First-principles data

crystal	system	theory	remark	heaped or upright minus flat-lying energy difference [eV]
Mn_6 cluster on monolayer MoSe$_2$	adsorbed without reacting with the surface	PBEsol	the same calculation in r2SCAN+rVV10 missed its lab check; its magnetic state differs between methods; the flat form isn't level	-1.14
Mg_3 cluster on monolayer MoTe$_2$	adsorbed without reacting with the surface	r²SCAN+rVV10	this method missed its lab check; the program warned about an electronic state	1.00
a 6-atom Al cluster on α-cristobalite SiO2(101) with 2.4 OSiMe3 and 2.4 OH per nm²	unreacted with the surface	rev-vdW-DF2	the same calculation in r2SCAN+rVV10 missed its lab check; may include a change of the surface itself; an atom lies within the surface; rests on an intact structure that is metastable against reacting with the surface; the flat form isn't level	-0.75
Mg_6 cluster on an h-BN monolayer	adsorbed without reacting with the surface	r²SCAN+rVV10	this method missed its lab check; a larger cell may hold a lower, longer shape	-0.44
4-atom In nanocluster on a single-layer 1T-PtSe$_2$ nanosheet	adsorbed without reacting with the surface	r²SCAN+rVV10 in VASP	this method missed its lab check	0.60
a 4-atom Mn cluster on Rh(111)	unreacted with the surface	r²SCAN+rVV10	this method missed its lab check; the slab's magnetism may be an artefact	2.01
a 6-atom Fe cluster on bare GaN(10-10)	unreacted with the surface	r²SCAN+rVV10	this method missed its lab check; a larger cell may hold a lower, longer shape; the flat form isn't level	0.20
3-atom In cluster on the bare RuAl(110) surface	adsorbed without reacting with the surface	RPBE	the same calculation in r2SCAN+rVV10 missed its lab check	1.02
adsorbed 6-atom W cluster on the clean hexagonal La$_2$O$_3$ (0001) facet	adsorbed without reacting with the surface	HSE06+D3(BJ)//r²SCAN+rVV10	the same calculation in r2SCAN+rVV10 missed its lab check; rests on an intact structure that is metastable against reacting with the surface; the flat form isn't level	-0.31
a 4-atom In cluster on bare Si(100), with buckled dimers (p(2×2))	unreacted with the surface	r²SCAN+rVV10	this method missed its lab check; the flat form isn't level	1.73
4-atom Ni cluster on the Pt(111) surface	adsorbed without reacting with the surface	r²SCAN+rVV10	this method missed its lab check	0.90
ZnO(10-10)-supported Pd_6 (clean surface, wurtzite phase)	adsorbed without reacting with the surface	r²SCAN+rVV10	this method missed its lab check	-0.26